Crystal, Symmetry, Method, Energy of formation [eV/atom]
W4C3, I4/mmm, MACE-MPA-0 (machine-learned potential), 0.11